DFT results

a 5-atom In cluster on bare ZrN(100) (lowest form found, unreacted with the surface) was studied in RPBE (remark: the same calculation in r2SCAN+rVV10 missed its lab check), where its energy gain per atom on clustering of isolated adatoms (positive if clustering is favorable) equals 0.34 eV, its adatom detachment energy (one atom, final state an isolated adatom) equals 0.16 eV, its energy released per atom on forming the adsorbed cluster from free gas-phase atoms (positive if exothermic) equals 1.95 eV and its binding energy relative to separate adsorbed clusters of 3 and 2 atoms (positive if bound) equals 0.24 eV.
Within PBEsol, Mo_2/F:Si(100)-(2×1), each dimer atom singly F-capped (most stable isomer identified, with any surface reaction) (remark: the same calculation in r2SCAN+rVV10 missed its lab check; an atom lies within the surface; includes the cost of raising sunken adatoms to the surface; it reacts with the surface, and a lower structure may well be missing) is found to have an energy gain per atom on clustering of isolated adatoms (positive if clustering is favorable) of 0.47 eV.